Computed values

LaIr2B2C (I4/mmm), (100) surface, 5.8 Å film by vdW-DF-cx (remark: doubtful: it includes the strain energy of another functional's geometry) => γ_surf 2.57 J/m^2
PdTa2 (Fmmm), (010) surface plane, 12.8 Å film by HSE12 (remark: doubtful: it includes the strain energy of another functional's geometry) => γ_surf 2.53 J/m^2
Mo10Ta (C2/m), (100) surface plane, 16.8 Å film by vdW-DF-C09 (remark: doubtful: it includes the strain energy of another functional's geometry) => γ_surf 3.90 J/m^2
CoCu2 (P-6m2), (11-20) surface plane, 6.2 Å film by EAM (force field) => γ_surf 1.88 J/m^2
CuNb6Ni (I4/mmm), (100) surface plane, 6.9 Å film by HISS (remark: doubtful: it includes the strain energy of another functional's geometry) => γ_surf 2.42 J/m^2
Al6RhZn2 (P-62m), (10-10) surface plane, 18.4 Å film by HSE03 (remark: doubtful: it includes the strain energy of another functional's geometry) => γ_surf 0.84 J/m^2
GdScSb (P4/nmm), (001) surface, 8.2 Å film by MACE-MPA-0 (machine-learned potential) => γ_surf 0.54 J/m^2
AlNaSe2 (C2/c), (010) surface plane, 4.4 Å film by r²SCAN => γ_surf 0.15 J/m^2